Simulation summary

We ran DD-PBE0 on HSE06 geometries on Zn on Al's site next to a vacancy of O in α-Al2O3 [R-3c] (charge 0, spin 1/2, about C1 symmetry) and found that its net spin magnetization summed over all Al sites is 0.40 electrons, its net spin magnetization summed over all O sites is 0.33 electrons and its net spin magnetization summed over all Zn sites is 0.27 electrons.